DFT results

| Compound | Symmetry | System | Theory | Work function [eV] |
|---|---|---|---|---|
| intermetallic YZn2 (011) surface | Imma, no. 74 | - | DFT-r2SCAN | 3.34 |
| V9N4 (vanadium nitride) | R-3m, no. 166 | (10-11) slab | DFT-r2SCAN | 4.42 |
| intermetallic MnNi3Al4 (0001) surface | R-3m, no. 166 | - | DFT-r2SCAN | 3.78 |
| CaLaN | F-43m | (100) surface | r²SCAN+rVV10 | 2.60 |